Calculated properties

compound & symmetry & system & theory & remark & result \\
\hline
HfSiC$_{2}$ & P3m1, trigonal & - & HSE03 & - & calculated band gap 1.7 eV \\
Bi$_{3}$Te$_{2}$Se & P3m1, trigonal & neutral Bi antisite on the Se site (3-fold site), 36 atoms/cell & PBE+D3(BJ) & - & average outward movement of the atoms coordinating the defect site 0.032 Å; max. displacement of host atoms 0.137 Å \\
Ge$_{2}$SiN$_{4}$(0 1 0) slab & P2$_{1}$/m, monoclinic & 4.5 Å thick film & DFT-LDA & - & mean nearest-neighbor separation 1.730 Å; slab thickness d between the centres of the outermost atoms 3.688 Å; shortest nearest-neighbor distance 1.618 Å \\
Ga4TeSe3 & P3m1 & neutral Te vacancy, 32-atom cell, from the pure elements & r2SCAN+D3(BJ) & doubtful: it includes the strain energy of another functional's geometry & formation enthalpy 2.4 eV \\